First-principles data

- Co in Fm-3m, interstitial Br, ferromagnetic, most stable site, Br next to 6 Co, host Co displaced off the lattice sites: RPBE closest Br-Co contact 2.13 angstrom, distance from Br to the nearest ideal Co lattice site (vacant) 1.04 angstrom